{"formula": "Ta migration along the hcp Ru (11-23)[1-100] symmetric tilt GB", "xc": "PBEsol", "remark": "the same calculation in r2SCAN missed its lab check; may depend on the cell's width", "activation energy including any defect formation (along [1-100]) [eV]": 3.40, "activation energy including any defect formation (along [11-2-2]) [eV]": 3.40, "activation energy in the easiest direction minus the bulk's [eV]": -1.96, "activation energy in the easiest direction minus the bulk's, plus the segregation energy [eV]": -2.88}
{"formula": "reaction Al(N(CH3)2)2(dmap)* → Al(N(CH3)2)2* + dmap* on Al/Cu-terminated η2-CuAl(001) (axes b < c < a)", "case": "dmap: 1-dimethylamino-2-propoxide", "xc": "harmonic transition-state theory on rev-vdW-DF2", "remark": "this method missed its lab check on barriers; the barrier may be too low, as DFT didn't follow the whole path", "log10 of the forward rate constant in s⁻¹ (200 °C)": 4.2, "log10 of the forward rate constant in s⁻¹ (300 °C)": 6.1, "log10 of the forward rate constant in s⁻¹ (400 °C)": 7.4, "log10 of the backward rate constant in s⁻¹ (300 °C, per site at unit coverages)": 5.5, "log10 of the reaction probability per collision from the gas (300 °C)": 0.0}